DFT results

When ZrPt2Se5Te (Cm) is calculated with r2SCAN+SOC, the computed band gap is 0.42 eV.